First-principles data

Sn3Si2GeO12 (P2), at 5 GPa by PBE => volume per atom 13.1 Å^3/atom